r²SCAN run on MgScHf (space group P3m1) finished: lowest optical phonon at the zone centre (negative if imaginary) = 99.30 cm⁻¹
GGA-PBEsol run on trigonal ScAuS2 (space group P3m1) (remark: doubtful: two programs disagree under PBEsol) finished: hole mass (harmonic mean over directions) = 0.640 m_e
HSE12 run on orthorhombic SnSi7 (space group Pmm2), under an applied pressure of 1 GPa finished: calculated band gap = 1.02 eV
rev-vdW-DF2 run on Ag2CdGeSe4 (space group I-4) (remark: doubtful: the gap is so narrow that the bands may be crossed or inverted) finished: calculated band gap = 0.05 eV
PET-OMAD-S (machine-learned potential) run on Ag2CuSbTe4 (space group I-42m) finished: lowest optical phonon at the zone centre (negative if imaginary) = 21.23 cm⁻¹
GGA-PBEsol run on Ag4HfTe3S (space group Cm) finished: lowest optical phonon at the zone centre (negative if imaginary) = 35.08 cm⁻¹
MACE-MPA-0+D3(BJ) (machine-learned potential) run on bismuthinite (bismuth sulphide), under biaxial strain of +1.5% in the (100) plane finished: lowest optical phonon at the zone centre (negative if imaginary) = 12.52 cm⁻¹
r²SCAN run on cubic TiNH (space group F-43m) (remark: without LO-TO splitting) finished: highest zone-center phonon = 1128 cm⁻¹